Formula  Symmetry  expt.  Functional  Energy above hull [meV/atom]  Cohesive energy [eV/atom]  Density [g/cm³]  Formation energy with spin-orbit coupling [eV/atom]
moëloite (Pb6Sb6S17)  -  Pb6Sb6S17 (moëloite, orthorhombic, P2221): density 5.86 g/cm³ (calculated from X-ray cell)  DFT (r2SCAN)  10  3.28  5.68  -0.378
CsRbCa2Sb2  P4mm  -  r2SCAN+rVV10  4  2.95  3.61  -1.008